First-principles data

1. rhombohedral Ag3VSe3S (R3m): r2SCAN+rVV10 and r2SCAN peak electromechanical coupling k² of the shear thickness mode 3.1 %, max. e31,f (clamped film) 0.17 C m⁻², energy-harvesting figure of merit FOM_max 0.46 GPa
2. monoclinic lanthanum orthotantalate, n-type conduction: r2SCAN + SOC maximum PF/τ at room temperature 19 ×10¹⁰ W/(m K² s), maximum PF/τ at 600 K 37 ×10¹⁰ W/(m K² s), maximum PF/τ at 900 K 50 ×10¹⁰ W/(m K² s)
3. Pd5HgAs (P4/mmm): PBEsol + SOC plasma frequency ωp 5.0 eV, root-mean-square Fermi velocity 0.64 ×10⁶ m/s, logarithmic average phonon frequency ω_log 13 meV, root-mean-square phonon energy ħω_2 weighted by electron–phonon coupling 16 meV, electron-phonon coupling constant λ times mean square phonon energy 45 meV², median phonon energy weighted by α²F(ω)/ω 13 meV
4. monoclinic Cr4OF11 (C2): r2SCAN+U calculated Eg (nonpolar reference) 0.56 eV
5. orthorhombic Mg2CdSeS2 (Cmc2_1), p-type carriers: r2SCAN + SOC thermoelectric power (TEP) at 600 K with doping of 1e+18 per cubic centimetre 728 uV/K, thermoelectric power (TEP) at 600 K with doping of 1e+19 per cubic centimetre 530 uV/K, thermoelectric power (TEP) at 600 K with doping of 1e+20 per cubic centimetre 335 uV/K, thermoelectric power (TEP) at 600 K with doping of 1e+21 per cubic centimetre 162 uV/K
6. monoclinic Ca11Al14O32 (C2): DFT-r2SCAN (remark: signs depend on the cell's orientation) d14 coefficient -0.4 pC/N, d16 coefficient 3.5 pC/N, d21 coefficient 1.4 pC/N, d22 coefficient 0.7 pC/N, d23 coefficient -2.0 pC/N, d25 coefficient 0.0 pC/N
7. tetragonal Cu3AsO4 (I-42m): r2SCAN + SOC (remark: The undoped crystal's own electrons and holes change the coefficient by 10 μV/K or more up to 10²¹ per cm³ at 300 K, up to 10²¹ at 600 K and up to 10²¹ at 900 K, and the second set's often at heavier doping and lower temperature too. Those values, of which some even have their sign reversed, hang on the overlap, and on giving electrons and holes the same relaxation time. r2SCAN can close a real gap. HSE06 gives these bands a gap of 0.39 eV) undoped thermopower S at room temperature with relaxation time inversely proportional to the DOS -135 uV/K, undoped thermopower S at 600 K with relaxation time inversely proportional to the DOS -108 uV/K, undoped thermopower S at 900 K with relaxation time inversely proportional to the DOS -97 uV/K
8. Cd3ZnO4 (P-43m): r2SCAN + SOC (remark: The undoped crystal's own electrons and holes change the coefficient by 10 μV/K or more up to 10¹⁹ per cm³ at 300 K, up to 10²⁰ at 600 K and up to 10²⁰ at 900 K, and the second set's often at heavier doping and lower temperature too. Those values, of which some even have their sign reversed, hang on the gap, and on giving electrons and holes the same relaxation time. r2SCAN usually makes a gap too narrow. HSE06 gives these bands a gap of 1.21 eV) σ/τ at zero doping and T = 300 K 0.078 ×10¹⁸ per Ω m s, σ/τ at zero doping and T = 600 K 0.89 ×10¹⁸ per Ω m s, σ/τ at zero doping and T = 900 K 2.4 ×10¹⁸ per Ω m s